{"compound": "zinc-blende ZnS(110) with one H₂S per top-layer Zn, one third dissociated to SH + H", "system": "N atom (in C2H8N, which has no bond to the surface; bonded to 2 H and 2 C; donating 2 H bonds to S) of reacted HNMe2 (turned into C2H8N (with H from the slab, with no bond to the surface)), 0.82 nm⁻² coverage", "method": "r2SCAN+rVV10", "remark": "the surface is metastable, as it has a lower form; other products may be lower", "smallest bond length d(N–H) [Å]": 1.02, "longest N–H bond [Å]": 1.08, "N-C bond distance [Å]": 1.48, "shortest donated H-bond distance d(H···S) [Å]": 1.99, "z coordinate relative to the highest non-hydrogen atom of the slab without adsorbate [Å]": 1.0}